Computed values

According to rev-vdW-DF2, Sn in place of one Mo atom in the top plane of the Mo(100) surface (remark: this method missed its lab check on pure metals) has a ΔE_sub for host + α-Sn(s) → Sn-substituted host + Mo(s) of -1.99 eV and an energy of segregation from the corresponding site 4.6 Å deep to this site (negative if favorable) of -3.04 eV.

At the LAK on r2SCAN geometries level, an O atom (bonded to 2 In and 1 Zn; 3.60 Å from the defect) at an O vacancy (charge 0; the missing O was bonded to 2 In and 2 Zn; nearest metals In at 1.7 Å, Zn at 1.9 Å, In at 2.1 Å, Zn at 2.1 Å and Ga at 3.4 Å) in amorphous InGaZnO4 of low density (5.24 g/cm³) (remark: such values missed their lab check; a learned potential made the glass) shows a ¹⁷O quadrupole coupling C_Q (eQV_zz/h) of 4.32 MHz.

According to optB88-vdW//rev-vdW-DF2, SiCl2N(CH3)2* → N(CH3)2* + SiCl2* on Si-terminated CoSi2(111) (remark: the same calculation in rev-vdW-DF2 missed its lab check) has a forward activation barrier from the adsorbed reactant of 0.75 eV.

At the LAK ΔSCF on r2SCAN geometries level, an O atom (bonded to 2 Si at 1.62 to 1.71 Å with an angle of 96°; 2.5 Å from the defect's centre; 3.8 Å into the amorphous SiO2 from the electrode's outer plane) at interstitial H (2.0 Å into the amorphous SiO2 from the electrode's outer plane) in a stack of amorphous SiO2 sandwiched between TiN(001) electrodes with 1.7 additional O atoms/nm² (remark: atoms' shifts narrowly missed their lab check; one small model of the interface; the shift's zero is unsure by a few tenths of an eV) shows an O 1s XPS chemical shift from the mean binding energy 3–5.5 Å from the metal electrode in defect-free amorphous SiO2 of -1.27 eV.